## Sr2CuO2Cl (space group R-3m), S substituting for O, 1 in 8
HSE06 results
substitution energy: 2.09 eV

## Au1 Cs2 Sb1 (space group Cmcm), Te dopant on a Sb site, substituted fraction x = 1/8
MACE-MPA-0 (machine-learned potential) results
substitution energy: -0.79 eV

## Mo1 Nb2 Se2 Te4 (space group P3m1), Cl dopant on a Se site (site 1 of 2), substituted fraction x = 1/8
LDA results
remark: doubtful: it includes the strain energy of another functional's geometry
substitution energy: 0.30 eV

## BaIn2S2Se2 (space group Cccm), N substituting for S, 1 in 8
PBEsol results
substitution energy: 3.77 eV